DFT results

PBE linear response, mean field gives AuCo3N in Pm-3m (transition: Curie) a linear-response mean-field estimate of the Curie point of 819 K.